Simulation summary

C11H13ClN2O (P-1), +1.5% uniaxial strain parallel to [100] by DFT-LDA -> calculated band gap 3.14 eV